Computed values

am-InGaZnO4, O atom (bonded to 1 In, 1 Ga and 1 Zn; 3.45 Å from the defect) at an O vacancy (charge +2; the missing O was bonded to 1 In and 3 Zn; nearest metals Zn at 2.0 Å, Zn at 2.1 Å, In at 2.3 Å, Zn at 2.6 Å and In at 3.2 Å) | LAK on r2SCAN geometries (remark: such values missed their lab check; a learned potential made the glass; the sign means little, as η is near 1) | C_Q (e²qQ/h) of ¹⁷O: 2.53 MHz